DFT results

compound  symmetry  method  remark  result
In2ZnPdIr2Ti2Hf  Amm2  PET-MAD-S 1.6 (machine-learned potential)  -  modulus of rigidity (Hill average) 61.95 GPa; Young's modulus (Voigt–Reuss–Hill average) 161.4 GPa; max. Γ phonon freq. (computed cell) 267.2 cm^-1; alloy formation enthalpy from the Amm2 parent compounds Ti3Ir2PdZnIn2 and Hf3Ir2PdZnIn2 10.26 meV/atom; Poisson's ratio (Voigt–Reuss–Hill average) 0.303; longitudinal sound speed in the polycrystalline material 4.369 km/s
chalcopyrite zinc silicon phosphide  -  DFT (PBEsol)  -  modulus of rigidity (Hill average) 55.48 GPa; Young's modulus (Voigt–Reuss–Hill average) 138.8 GPa; elastic stiffness coefficient c11 144.3 GPa; elastic stiffness coefficient c12 64.53 GPa; elastic stiffness coefficient c13 68.90 GPa; elastic stiffness coefficient c33 142.6 GPa
Li3AcBi2  P-3m1  DFT (PBEsol)  -  modulus of rigidity (Hill average) 26.52 GPa; Young's modulus (Voigt–Reuss–Hill average) 64.59 GPa; elastic stiffness coefficient c11 80.47 GPa; elastic stiffness coefficient c12 13.64 GPa; elastic stiffness coefficient c13 19.27 GPa; elastic stiffness coefficient c33 78.01 GPa
Ga4Se3S  P-6m2  rVV10  -  modulus of rigidity (Hill average) 18.51 GPa; Young's modulus (Voigt–Reuss–Hill average) 46.60 GPa; elastic stiffness coefficient c11 90.45 GPa; elastic stiffness coefficient c12 25.39 GPa
NiZn3O4  Cmmm  rigid-ion Morse (force field)  not the ground state  modulus of rigidity (Hill average) 114.5 GPa; Young's modulus (Voigt–Reuss–Hill average) 286.4 GPa; max. Γ phonon freq. (computed cell) 728.2 cm^-1; Poisson's ratio (Voigt–Reuss–Hill average) 0.251; longitudinal sound speed in the polycrystalline material 6.875 km/s; polycrystalline transverse sound velocity 3.965 km/s
Fe2Pd5  C2/c  PET-OMat-S (machine-learned potential)  -  modulus of rigidity (Hill average) 49.93 GPa; Young's modulus (Voigt–Reuss–Hill average) 134.4 GPa; Poisson's ratio (Voigt–Reuss–Hill average) 0.345; longitudinal sound speed in the polycrystalline material 4.498 km/s; polycrystalline transverse sound velocity 2.186 km/s; Debye temperature from elastic constants 299.1 K
W2TaB6  R-3m  MACE-MPA-0 (machine-learned potential)  -  modulus of rigidity (Hill average) 155.2 GPa; Young's modulus (Voigt–Reuss–Hill average) 377.2 GPa; max. Γ phonon freq. (computed cell) 868.9 cm^-1; alloy formation enthalpy from the P6/mmm parent compounds TaB2 and WB2 -11.10 meV/atom; Poisson's ratio (Voigt–Reuss–Hill average) 0.215; longitudinal sound speed in the polycrystalline material 5.796 km/s
Bi2FeZr3Sc3  P-62m  PET-OMat-S (machine-learned potential)  -  modulus of rigidity (Hill average) 39.29 GPa; Young's modulus (Voigt–Reuss–Hill average) 101.3 GPa; elastic stiffness coefficient c11 131.3 GPa; elastic stiffness coefficient c12 58.47 GPa; elastic stiffness coefficient c13 59.11 GPa; elastic stiffness coefficient c33 108.1 GPa
Pd2Pt3Fe5  P4/mmm  EAM (force field)  -  modulus of rigidity (Hill average) 57.95 GPa; Young's modulus (Voigt–Reuss–Hill average) 158.1 GPa; elastic stiffness coefficient c11 298.1 GPa; elastic stiffness coefficient c12 122.3 GPa; elastic stiffness coefficient c13 175.0 GPa; elastic stiffness coefficient c33 214.7 GPa
TaTi3Cu3  P6mm  PET-OMAD-S (machine-learned potential)  -  modulus of rigidity (Hill average) 63.17 GPa; Young's modulus (Voigt–Reuss–Hill average) 164.4 GPa; max. Γ phonon freq. (computed cell) 303.1 cm^-1; alloy formation enthalpy from the P6/mmm parent compounds Ta4Cu3 and Ti4Cu3 6.194 meV/atom; Poisson's ratio (Voigt–Reuss–Hill average) 0.301; longitudinal sound speed in the polycrystalline material 5.095 km/s
Fe5Pt4Pd  P2/m  PET-OMat-S (machine-learned potential)  -  modulus of rigidity (Hill average) 137.4 GPa; Young's modulus (Voigt–Reuss–Hill average) 339.7 GPa; Poisson's ratio (Voigt–Reuss–Hill average) 0.236; longitudinal sound speed in the polycrystalline material 5.161 km/s; polycrystalline transverse sound velocity 3.035 km/s; Debye temperature from elastic constants 426.2 K
Zn2HgCdSe4  Pm  GAM  -  modulus of rigidity (Hill average) 17.17 GPa; Young's modulus (Voigt–Reuss–Hill average) 45.00 GPa; max. Γ phonon freq. (computed cell) 178.9 cm^-1; Poisson's ratio (Voigt–Reuss–Hill average) 0.310; longitudinal sound speed in the polycrystalline material 3.356 km/s; polycrystalline transverse sound velocity 1.760 km/s